Computed values

When the vacancy–lanthanum complex (V_O–La_Hf) in monoclinic hafnia (space group #14) (on O bonded to 3 Hf at 2.08 Å on average, magnetization 0 μB per cell at charge -1 and 1 μB per cell at charge -2) is calculated with HSE06 hybrid DFT, the transition level above valence band (-1/-2) is 5.51 eV and the transition level below conduction band (-1/-2) is 0.20 eV.